DFT results

Task: estimate the HSE06 result for scandium orthoniobate (ScNbO4) in P21.
Answer: formation energy per atom -3.19 eV atom⁻¹

Q: What does r²SCAN+U give for SrMn2O3 in Cmc21?
A: The degree of cancellation of the positive thermal expansivity contribution by negative-γ phonon modes at T = 300 K (Hubbard-corrected r2SCAN) is 36 % and the α_V/3 (r2SCAN+U, full QHA, 300 K) is 4.0 10⁻⁶/K.

Q: What does r2SCAN give for Ga2Ru2FeMn in P-3m1?
A: The calculated density is 9.35 g/cm^3, the signed distance to the hull of all other phases (positive above) is 63 meV/atom, the E_coh is 4.60 eV atom⁻¹ and the Fermi-level density of states is 0.41 per eV per atom.

Task: estimate the r2SCAN result for RhThSb in F-43m (temperature: 300).
Answer: max. principal κ_L (300 K, BTE, r2SCAN) 3.80 W/mK, Tr(κ_L)/3 of the isotopically pure material at 300 K (BTE, r2SCAN functional) 3.81 W/mK, Γ_4ph/Γ_total of heat-carrying phonons at 300 K (r2SCAN, BTE) 13.6 %, phonon mean free path at which the normalized cumulative κ_L reaches 0.5 (BTE with r2SCAN, T = 300 K) 17.7 nm, κ_lat along the a axis at 300 K from the phonon Boltzmann equation in r2SCAN 3.80 W/mK and κ_lat,b (300 K, BTE, r2SCAN) 3.80 W/mK

Q: What does Boltzmann equation in the hybrid HSE06 give for ZnLaGeH in P3m1 (temperature: 300)?
A: The HSE06 lattice thermal conductivity κ_lat at 300 K, averaged over x, y and z is 7.9 W/mK, the lattice thermal conductivity along the least conductive direction at 300 K (BTE, HSE06) is 6.35 W/mK, the κ_L,max/κ_L,min at 300 K (HSE06, BTE) is 1.37, the mean frequency-normalised phonon linewidth at 300 K from HSE06 Boltzmann transport is 1.34 % and the proportion of lattice thermal conductivity due to interband phonon tunnelling at 300 K (Boltzmann transport, HSE06) is 0.89 %.

Task: estimate the r²SCAN with the gap of HSE06, with independent particles result for ilmenite-type SnTiO3 (gap: HSE06, wavelength: 193, period: 100, width: 30, height: 150).
Answer: film refractive index at 193 nm 1.91 and film extinction coefficient at 193 nm 1.39

Q: What does r²SCAN+rVV10 give for Mg3GeSb4B4F34 in R3?
A: The calculated smallest direct gap is 5.24 eV.

Task: estimate the r²SCAN+rVV10 result for CdAg2SiTe2Se2 (100) in C2.
Answer: surface energy γ 0.34 J m⁻²

Q: What does r2SCAN give for GaZn3Pt4 in Pmmm?
A: The electrical resistivity at 300 K is 5.4 uOhm cm.

Q: What does r²SCAN+rVV10 give for AuRa2P in Fm-3m?
A: The volume per atom is 32.3 Å³/atom.

Q: What does r2SCAN give for SnIn2BeAs2P2 (001) in Fmm2?
A: The surface energy γ is 0.83 J m⁻².

Task: estimate the r2SCAN result for WErB4 in Cmmm (remark: 4f moments left out).
Answer: net magnetization 0.00 μ_B/atom

Task: estimate the r²SCAN+rVV10 result for CdBe4Te5 in Pma2 (no spin).
Answer: volume per atom 24.6 Å³/atom

Q: What does r2SCAN give for Nb3ZrO6 (3-1-21) in R-3?
A: The surface energy γ is 1.25 J m⁻².

Task: estimate the revTPSS result for AlFe3Sc2 in R-3m.
Answer: calculated density 5.47 g/cm^3 and Fermi-level density of states 0.84 per eV per atom

Q: What does r²SCAN, from the optical spectrum give for Hf3C2N in P-3m1?
A: The ω_p,intra is 5.46 eV.

Q: What does phonons alone in r²SCAN, at 300 K give for Y3C12As2 in P-3m1 (spin-orbit: if heavy)?
A: The resistivity due to phonon scattering at 300 K, calculated with the r2SCAN functional and any correction for spin-orbit interaction is 16.38 uOhm cm and the conduction-electron mean free path at 300 K calculated with r2SCAN plus any correction for spin-orbit interaction is 14.6 nm.

Q: What does HSE06 give for In2GeS in Pna21?
A: The volume per atom is 27.9 Å³/atom.

Q: What does r2SCAN give for Mg13GeO12 in P4/nmm?
A: The calculated density is 3.66 g/cm^3, the signed distance to the hull of all other phases (positive above) is 60 meV/atom, the E_coh is 5.02 eV atom⁻¹ and the Fermi-level density of states is 0.03 per eV per atom.

Task: estimate the r2SCAN result for SnZr3 in Pm-3m.
Answer: electrical resistivity at 300 K 60.4 uOhm cm

Task: estimate the a fit to the RPA's screening (on r²SCAN's bands) result for BaSeO3 in Cc.
Answer: inverse range of the dielectric screening 1.36 Å⁻¹

Q: What does r2SCAN give for Cd2BaSb2 in I41/amd?
A: The volume per atom is 38.3 Å³/atom.

Q: What does PBEsol give for L12 Fe3Al in Pm-3m?
A: The phonon-limited electrical resistivity at 300 K in the lowest-resistivity direction is 19.47 uOhm cm, the mean current spin polarization ⟨P⟩ (e-ph scattering only) is 47 %, the magnitude of the mean phonon-limited current spin polarization is 47 % and the phonon-limited current spin polarization P, maximized over direction is 47 %.

Task: estimate the r2SCAN result for pentavanadium octasulfide (V5S8) in C2/m.
Answer: calculated density 3.76 g/cm^3, signed distance to the hull of all other phases (positive above) -21 meV/atom and E_coh 4.81 eV atom⁻¹
Experimentally, it has a density of 3.9 g/cm³ (single crystal, F2/m setting, measured density).

Task: estimate the r2SCAN result for the (10-12) surface of Ti4CAs3 in P63/mmc.
Answer: surface energy γ 1.32 J m⁻²

Q: What does r2SCAN give for Zn2GeSiSb4 (132) in I-4 (remark: may be polar)?
A: The surface energy γ is 0.66 J m⁻².

Q: What does G₀W₀@r²SCAN, with spin-orbit coupling where it matters, at 300 K give for defect chalcopyrite cadmium aluminum sulfide in I-4?
A: The DOS mass of holes m_dh from G0W0 quasiparticle bands is 8.13 mₑ.

Task: estimate the r²SCAN+U result for VPbTl2O4 in P21/m.
Answer: calculated density 6.98 g/cm^3 and signed distance to the hull of all other phases (positive above) 72 meV/atom

Task: estimate the r2SCAN result for germanium(IV) sulfide (GeS2) in P42/nmc.
Answer: r2SCAN high-frequency relative permittivity 5.63

Task: estimate the r2SCAN result for Ta3IrO9 in P6322.
Answer: net magnetization 0.00 μ_B/atom

Task: estimate the r²SCAN+U result for Ni5Mn3O12 in R-3.
Answer: calculated density 5.76 g/cm^3 and signed distance to the hull of all other phases (positive above) 15 meV/atom

Q: What does r²SCAN+U+rVV10 give for Mg4CuO5 in C2/m (remark: the magnetic order is undecided)?
A: The net magnetization is 0.10 μ_B/atom.